Calculated properties

Calculations on Ti at a Σ = 7 (321)[-111] symmetric tilt boundary in BCC Mo (replacing the least crowded molybdenum atom, one solute atom for every 0.93 nm²) with DFT-r2SCAN (remark: this method missed its lab check) yield a segregation energy from a substitutional site in bulk Mo (negative if bound) of 0.01 eV.